{"formula": "Sr2MgB2S6 (100)", "sg": "#12", "case": "thickness t = 14.5 Å", "xc": "DFT (PBEsol)", "⟨dNN⟩ [Å]": 2.090, "distance between the top and bottom atomic planes of the slab [Å]": 14.29, "minimum distance between any two atoms [Å]": 1.762}
{"formula": "PbCdTe2", "sg": "#160", "xc": "PET-OMat-S+D3(BJ) (machine-learned potential)", "frequency of the lowest Γ-point optical mode (negative values denote imaginary frequencies) [cm^-1]": 19.22}
{"formula": "ZrNi", "case": "thin film exposing the (001) face, ca. 8 Å thick, outermost nickel exchanged for platinum", "xc": "revPBE+SOC", "density of states within about 0.2 eV of the Fermi energy [states/eV per atom]": 0.894}
{"formula": "Na6ZnSn2 (010)", "sg": "#12", "case": "thickness t = 8.1 Å", "xc": "r2SCAN meta-GGA", "density of states within about 0.2 eV of the Fermi energy [states/eV per atom]": 0.361}
{"formula": "CuCrS2", "sg": "#160", "case": "Co_Cr, doped with 25% cobalt and biaxially strained by +3% in the (0001) plane", "xc": "DFT (PBEsol)", "a-axis lattice constant [Å]": 3.565, "c-axis length [Å]": 17.48, "mean dopant-site bond length (CN = 7) [Å]": 2.376, "atomic volume change ΔΩ/Ω0 [%]": -1.635}
{"formula": "AgCrSe2", "sg": "#160", "case": "neutral F_i, 28-atom simulation cell, +1% equibiaxial strain parallel to (0001)", "xc": "DFT (PBE)", "greatest distance moved by any host atom [Å]": 1.861}
{"formula": "Co3S4", "sg": "#141", "case": "neutral N_i, cobalt-rich, 28 atoms/cell", "xc": "PET-OMat-S (machine-learned potential)", "defect formation energy [eV]": 2.22}
{"formula": "InNbS2Se2", "sg": "#6", "xc": "PBE+D3(BJ)", "density of states within about 0.4 eV of the Fermi energy [states/eV per atom]": 0.305}
{"formula": "Al3BN4", "case": "sheet", "xc": "DFT (PBEsol)", "VBM depth below vacuum [eV]": 5.39}
{"formula": "Ge2CO2", "sg": "#119", "case": "neutral Ge_C, 25-atom supercell, -0.5% in-plane biaxial strain, (001)-oriented in the ordered crystal's frame, pure-element reservoirs", "xc": "r2SCAN meta-GGA", "remark": "doubtful: it includes the strain energy of another functional's geometry", "defect formation energy [eV]": 3.50}
{"formula": "Sr3CrN3", "sg": "P63/m", "case": "(0001) surface, 10.5 Å film", "xc": "DFT (PBEsol)", "remark": "doubtful", "VBM depth below vacuum [eV]": 2.42}
{"formula": "In4GaAs2Bi3 (100)", "sg": "#119", "case": "thickness t = 6.9 Å", "xc": "DFT (PBE)", "work function φ [eV]": 4.23}